First-principles data

Compound, Symmetry, System, Functional, Remark, Result
monoclinic GaInCd₃GeO₈, Cm, -, DFT-LDA, doubtful: the cell and its end members may not have kept one structure, energy relative to the composition-weighted average of Cd₃In₂GeO₈ and Cd₃Ga₂GeO₈ in their Cm forms 26.23 meV atom⁻¹
trigonal Zn₂SrSb₂, P3̄m1, "Cu(Zn), on 1 of 12 sublattice sites", PET-OMat-S (machine-learned potential), -, energy of substitution 0.53 eV
(010)-oriented monoclinic Ga₂BaAs₂ surface, P2₁/c, thickness t = 15.2 Å, PBE0@PBE, -, calculated bandgap 1.67 eV
monoclinic ZrHfSSe₃, Pm, -, HSE06@PBE, -, calculated bandgap 1.04 eV
monoclinic CdZn₄S₃Se₂, Cm, -, revPBE+D3(BJ), -, hole eff. mass (directional harmonic avg.) 0.301 m_e
(101̄0)-oriented hcp cadmium metal surface, -, thickness t = 12.7 Å, GGA-PBEsol, doubtful, N(E) within ~0.2 eV of EF 0.382 states/eV per atom
Cd2As3P, C2, -, r²SCAN, -, atomic volume 24.6 Å3/atom
trigonal HfSiC₂, P3m1, "V(C)⁰ (site 3 of 6), 36-atom cell, μi = μi(pure element)", MACE-MPA-0+D3(BJ) (machine-learned potential), -, E_f -0.53 eV
trigonal copper gallium selenide (CuGaSe₂), P3m1, "Al(Ga), on 1 of 9 sublattice sites", PBE+D3(BJ), -, N(E) within ~0.4 eV of EF 0.203 states/eV per atom
tetragonal BiSn₅Na₂, I4/mmm, -, WC, -, N(E) within ~0.4 eV of EF 0.428 states/eV per atom
rhombohedral nickel monoxide (NiO), R3̄m, "Fe(Ni), on 1 of 14 sublattice sites", GGA-PBEsol, -, unit-cell edge length a 2.924 Å; c lattice constant 7.140 Å; average distance from the dopant site to its 6 nearest neighbors 2.077 Å; relative change in volume per atom 0.740 %
cesium chloride (CsCl), -, "(001) thin film, with a thickness of about 14 Å", HSE, -, CBM depth below vacuum 0.90 eV